{"formula": "NaSrPbNbO6", "sg": "F-43m", "xc": "HSE", "conduction-band effective mass [mₑ]": 0.30}
{"formula": "Ca2SeF2", "sg": "P-3m1", "case": "on the lattice of Ca2SF2", "xc": "GGA-PBEsol", "conduction-band effective mass [mₑ]": 0.62}
{"formula": "C4H20Cl6Ir2O6", "sg": "P-1", "xc": "HSE06+D3(BJ)", "remark": "doubtful", "conduction-band effective mass [mₑ]": 3.70}
{"formula": "Cd3BeMg2Te6", "sg": "P3m1", "case": "-0.5% biaxial strain in the (0001) plane", "xc": "HSE", "conduction-band effective mass [mₑ]": 0.15}
{"formula": "C5FeO5", "sg": "C2/c", "case": "at 4 GPa", "xc": "rVV10", "conduction-band effective mass [mₑ]": 4.58}
{"formula": "rocksaline WMgN2", "xc": "MN12-L", "conduction-band effective mass [mₑ]": 0.48}
{"formula": "reidite (zirconium silicate)", "sg": "I4_1/a", "case": "+0.75% biaxial strain in the (110) plane", "xc": "HSE", "remark": "doubtful", "conduction-band effective mass [mₑ]": 3.69}
{"formula": "MgGaInO4", "sg": "R3m", "xc": "revTPSS", "conduction-band effective mass [mₑ]": 0.23}
{"formula": "zinc-blende beryllium sulfide", "case": "+2% biaxial strain in the (001) plane", "xc": "TPSS", "conduction-band effective mass [mₑ]": 0.37}
{"formula": "ZnAgAsO4", "sg": "I-4", "xc": "PBEsol+D3(BJ)", "conduction-band effective mass [mₑ]": 0.40}
{"formula": "1T-hafnium disulfide", "case": "+2% uniaxial strain along [0001], other dimensions held", "xc": "LDA", "conduction-band effective mass [mₑ]": 0.56}
{"formula": "BiSrCs", "sg": "P4/nmm", "xc": "HSEsol", "conduction-band effective mass [mₑ]": 0.17}